DFT results

PtSi2Zr (Pmn21)
functional: DFT (PBEsol)
unit-cell parameter a: 4.063 Å
b-axis lattice constant: 5.745 Å
c-axis length: 5.289 Å
crystal density: 9.214 g/cm³
mean nearest-neighbour distance: 2.570 Å
min. internuclear distance: 2.503 Å

TiO2-II (Pbcn)
functional: DFT (PBEsol)
ΔHf: -3.15 eV per atom
measured: TiO2 (rutile, P42/mnm): formation enthalpy -225 kcal/mol (298 K)

rock-salt aluminum arsenide, (001) slab, 13.1 Å thick layer
functional: optB88-vdW
remark: doubtful
density of states at the Fermi level: 0.387 states/eV per atom

TiO (P-62m), (10-10) surface, 11.6 Å film
functional: DFT (PBE)
N(E) within ~0.2 eV of EF: 0.615 states/eV per atom